First-principles data

| crystal | symmetry | system | theory | remark | ionization energy [eV] |
|---|---|---|---|---|---|
| AsCdISr | R$\bar{3}$m | two-dimensional crystal, 1 layer | HSE12 | - | 6.1 |
| AcBrFI | - | S atom occupying a F lattice site in a sheet, 1 in 9 | DFT-HSE06 | doubtful | 7.1 |
| RbAuC$_2$ (rubidium gold carbide) | P4/mmm | (110) surface, 15.8 Å film | SCAN | - | 4.9 |
| CsMgBi | P4/nmm | (100) surface, 7.5 Å film | HSE12s | - | 3.5 |
| InGaSb2 | Pmn21 | (110) surface, 8.7 Å film | DFT-HSE06 | - | 4.9 |
| CsAlTe$_2$ (cesium aluminum telluride) | I4/mcm | (100) surface, 13.4 Å film | DFT-r2SCAN | - | 5.4 |
| Zr$_2$TiO$_6$ (zirconium titanium oxide) | P4$_2$/mnm | (100) surface, 4.8 Å film | DFT-PBEsol | - | 7.7 |
| Ca$_2$CdI$_6$ (calcium cadmium iodide) | P$\bar{3}$1m | two-dimensional crystal, 4 layers | optB86b-vdW | doubtful: the result may owe much to the strain of another method's geometry | 6.6 |
| CaMgS$_2$ (calcium magnesium sulfide) | - | thin film exposing the (001) face, about 8 Å thick (on the ordered crystal's own axes) | HISS | - | 6.1 |
| AgCNO | P2$_1$/m | two-dimensional crystal, 1 layer | HSE06+D3 | - | 8.0 |
| ordered Hg$_{0.6}$Zn$_{0.4}$Te(11$\bar{2}$0) | R3m | 9.0 Å film | N12 | - | 4.8 |
| VCdI$_4$ (vanadium cadmium iodide) | - | two-dimensional crystal | DFT-r2SCAN | - | 5.5 |